Simulation summary

With HSE06 on r²SCAN+rVV10 geometries, we obtain for a free-standing (1̄01) slab of monoclinic (P21/c) ZrO₂ with 8 cation layers (relaxed in-plane lattice parameters, as-cut surface areas, clean surfaces) (remark: not checked against measurements) a surface energy (mean of both faces) of 1.33 J m-2, an excess energy over the monoclinic bulk crystal (space group P21/c) of 366.1 meV per cation and a magnitude of the vacuum-level offset between the two faces of 0.01 eV. With r²SCAN on r²SCAN+rVV10 geometries, we obtain for a free-standing (101) slab of tetragonal (P42/nmc) Hf₀.₅Zr₀.₅O₂ with 5 cation layers (indexed on a 3.6 × 3.6 × 5.2 Å cell, Hf and Zr in alternate planes, in-plane lattice relaxed, with areas as cut, bare) (remark: not checked against measurements) a surface energy (mean of both faces) of 1.15 J m-2, an excess energy over the monoclinic bulk crystal (space group P21/c) of 436.4 meV per cation, a parent bulk phase energy with the monoclinic (P21/c) bulk set to zero of 114.1 meV per cation and a magnitude of the vacuum-level offset between the two faces of 0.14 eV. Calculations on a free-standing (100) film of 6 cation layers cut from antipolar orthorhombic (Pbca) HfO2 (indexed on a 10.0 × 5.2 × 5.0 Å cell, with 1 HCl taken up on each face per 26 Å² cell) with r²SCAN on r²SCAN+rVV10 geometries (remark: not checked against measurements) yield a surface energy (mean of both faces, relative to the crystal and free HCl at 0 K) of 0.86 J m-2, a total energy referenced to the bulk monoclinic (P21/c) crystal and isolated HCl molecules at T = 0 K of 278.6 meV per cation, a parent bulk phase energy with the monoclinic (P21/c) bulk set to zero of 44.1 meV per cation and an adsorption energy per HCl relative to the bare film (negative if favorable) of -2.059 eV.